Calculations on the Be_Ga–Ca_Ga complex in GaN (gallium nitride) (lowest formation energy configuration for each q) with HSE06 (remark: not checked against measurements) yield a ΔV_rel (q = -1, EF = EV) of 3.5 Å^3, a ΔV_rel (q = -1, EF = EC) of -2.6 Å^3, a slope of defect formation energy vs. (001) biaxial tensile strain, charge state -1, Fermi level at VBM of -66 meV/%, a strain derivative of the defect formation energy for uniaxial stress along [100] (tensile strain positive), charge state -1, EF at the VBM, minimum over defect orientations of -32 meV/% and an upper limit over orientations of the formation energy vs. tensile strain slope, uniaxial stress along [100], charge -1, Fermi energy at the valence band edge of -16 meV/%.

With r2SCAN, we obtain for the Ge_Al–Ge_Al complex in α-alumina (lowest formation energy configuration for each q) (remark: not checked against measurements) a defect relaxation volume for q = 0 of 13.1 Å^3, a formation energy sensitivity to equibiaxial tensile strain in the (001) plane for the defect with charge 0, ∂E_form/∂ε of -386 meV/% and a strain coefficient of the formation energy for uniaxial stress along [100], tension positive, charge state q = 0 of -136 meV/%.

Calculations on Mg on B's site next to Si on B's site in BN [F-43m] (in its lowest form at each charge) with HSE06 (remark: not checked against measurements) yield a ΔV_rel (q = +1, EF = EV) of 16.5 Å^3, a ΔV_rel (q = +1, EF = EC) of 17.0 Å^3, a biaxial strain coefficient of the defect formation energy ((001) plane, tensile positive), lowest value over all orientations, charge state +1, Fermi energy at the valence-band edge of -660 meV/%, a max. slope of formation energy vs. (001) biaxial tensile strain across orientational variants of the defect, q = +1, EF = VBM of -622 meV/%, a strain derivative of the defect formation energy for uniaxial stress along [110] (tensile strain positive), charge state +1, EF at the VBM, minimum over defect orientations of -347 meV/% and an upper limit over orientations of the formation energy vs. tensile strain slope, uniaxial stress along [110], charge +1, Fermi energy at the valence band edge of -281 meV/%.

With DD-r2SCAN, we obtain for the point defect Mg_Ga in GaP (gallium phosphide) (lowest formation energy configuration for each q) (remark: not checked against measurements) a ΔV_rel (q = -1, EF = EV) of 7.1 Å^3, a ΔV_rel (q = -1, EF = EC) of 9.9 Å^3, a slope of defect formation energy vs. (001) biaxial tensile strain, charge state -1, Fermi level at VBM of -46 meV/% and a dE_f/dε (uniaxial stress ∥ [110], tensile ε > 0, q = -1, EF = E_VBM) of -23 meV/%.

With HSE06, we obtain for the Ga_Ge–Sb_Ge complex in rutile germanium dioxide (lowest formation energy configuration for each q) (remark: not checked against measurements) a defect relaxation volume for q = 0 of 9.0 Å^3, a formation energy sensitivity to equibiaxial tensile strain in the (001) plane for the defect with charge 0, ∂E_form/∂ε of -143 meV/% and a strain coefficient of the formation energy for uniaxial stress along [100], tension positive, charge state q = 0 of -39 meV/%.

With HSE06, we obtain for the vanadium interstitial in Ge (germanium) (lowest formation energy configuration for each q) a ΔV_rel (q = +2, EF = EV) of 14.3 Å^3, a ΔV_rel (q = +2, EF = EC) of 30.5 Å^3, a slope of defect formation energy vs. (001) biaxial tensile strain, charge state +2, Fermi level at VBM of -84 meV/% and a dE_f/dε (uniaxial stress ∥ [110], tensile ε > 0, q = +2, EF = E_VBM) of -41 meV/%.

With r2SCAN, we obtain for the Mg_Ga–Zn_Ga complex in beta-gallium oxide [#12] (lowest formation energy configuration for each q) (remark: not checked against measurements) a ΔV_rel (q = -1, EF = EV) of 6.1 Å^3 and a ΔV_rel (q = -1, EF = EC) of -1.1 Å^3.

With HSE06, we obtain for the La_Hf–Va_O complex in HfSiO4 (hafnium silicate) [#141] (lowest formation energy configuration for each q) (remark: not checked against measurements) a ΔV_rel (q = -2, EF = EV) of 14.3 Å^3 and a ΔV_rel (q = -2, EF = EC) of 6.4 Å^3.

With DD-r2SCAN, we obtain for the C_O–Sr_Zr complex in m-zirconia (lowest formation energy configuration for each q) (remark: not checked against measurements) a defect relaxation volume for q = 0 of 12.9 Å^3, a formation energy sensitivity to equibiaxial tensile strain in the (001) plane for the defect with charge 0, ∂E_form/∂ε of -133 meV/% and a strain coefficient of the formation energy for uniaxial stress along [100], tension positive, charge state q = 0 of -59 meV/%.

Calculations on N on Se's site in zinc-blende ZnSe [F-43m] (in its lowest form at each charge) with HSE06 (remark: not checked against measurements) yield a ΔV_rel (q = -1, EF = EV) of -30.0 Å^3, a ΔV_rel (q = -1, EF = EC) of -41.6 Å^3, a slope of defect formation energy vs. (001) biaxial tensile strain, charge state -1, Fermi level at VBM of 99 meV/% and a dE_f/dε (uniaxial stress ∥ [110], tensile ε > 0, q = -1, EF = E_VBM) of 50 meV/%.

Calculations on the Si_Ga–H_i complex in GaAs (gallium arsenide) (lowest formation energy configuration for each q) with DD-r2SCAN (remark: the pair may not be bound) yield a ΔV_rel (q = +2, EF = EV) of 12.3 Å^3, a ΔV_rel (q = +2, EF = EC) of 48.6 Å^3, a biaxial strain coefficient of the defect formation energy ((001) plane, tensile positive), lowest value over all orientations, charge state +2, Fermi energy at the valence-band edge of -80 meV/%, a max. slope of formation energy vs. (001) biaxial tensile strain across orientational variants of the defect, q = +2, EF = VBM of -59 meV/%, a strain derivative of the defect formation energy for uniaxial stress along [110] (tensile strain positive), charge state +2, EF at the VBM, minimum over defect orientations of -58 meV/% and an upper limit over orientations of the formation energy vs. tensile strain slope, uniaxial stress along [110], charge +2, Fermi energy at the valence band edge of -18 meV/%.

With r2SCAN, we obtain for the Sb_Si–Zn_Si complex in Si (silicon) (lowest formation energy configuration for each q) a defect relaxation volume for q = 0 of 12.9 Å^3, a biaxial strain coefficient of the defect formation energy ((001) plane, tensile positive), lowest value over all orientations, charge state 0 of -125 meV/%, a max. slope of formation energy vs. (001) biaxial tensile strain across orientational variants of the defect, charge 0 of -86 meV/%, a strain derivative of the defect formation energy for uniaxial stress along [110] (tensile strain positive), charge state 0, minimum over defect orientations of -79 meV/% and a rate of change of the formation energy with uniaxial-stress tensile strain along [110], q = 0, highest value over orientations of -17 meV/%.

With r2SCAN, we obtain for S on O's site next to Sc on Hf's site in monoclinic HfO2 [P21/c] (in its lowest form at each charge) (remark: not checked against measurements) a ΔV_rel (q = +1, EF = EV) of 5.8 Å^3, a ΔV_rel (q = +1, EF = EC) of 6.7 Å^3, a slope of defect formation energy vs. (001) biaxial tensile strain, charge state +1, Fermi level at VBM of -200 meV/% and a dE_f/dε (uniaxial stress ∥ [100], tensile ε > 0, q = +1, EF = E_VBM) of -41 meV/%.

With r2SCAN, we obtain for the Be_Si–H_i complex in 4H-silicon carbide (lowest formation energy configuration for each q) (remark: not checked against measurements) a defect relaxation volume for q = 0 of 2.7 Å^3, a formation energy sensitivity to equibiaxial tensile strain in the (001) plane for the defect with charge 0, ∂E_form/∂ε of 34 meV/%, a strain derivative of the defect formation energy for uniaxial stress along [100] (tensile strain positive), charge state 0, minimum over defect orientations of -34 meV/% and a rate of change of the formation energy with uniaxial-stress tensile strain along [100], q = 0, highest value over orientations of 37 meV/%.

Calculations on the Si_In–Va_In complex in CuAu-type In0.5Ga0.5As (alloy with ordered site occupancies, energetically preferred defect structure taken separately for each charge) with r2SCAN (remark: not checked against measurements) yield a ΔV_rel (q = -2, EF = EV) of -41.1 Å^3, a ΔV_rel (q = -2, EF = EC) of -71.9 Å^3, a slope of defect formation energy vs. (001) biaxial tensile strain, charge state -2, Fermi level at VBM of 227 meV/%, a minimum strain derivative of the defect formation energy over orientations, uniaxial tension along [100] of the tetragonal cell, charge state -2, Fermi level at the VBM of 104 meV/% and a max. dE_f/dε over orientations (uniaxial stress ∥ [100], tetragonal cell, tensile ε > 0, q = -2, EF = E_VBM) of 119 meV/%.

Calculations on the Al_Mg–Va_Mg complex in MgO (magnesium oxide) (lowest formation energy configuration for each q) with DD-r2SCAN (remark: not checked against measurements) yield a ΔV_rel (q = +1, EF = EV) of -1.6 Å^3 and a ΔV_rel (q = +1, EF = EC) of 8.8 Å^3.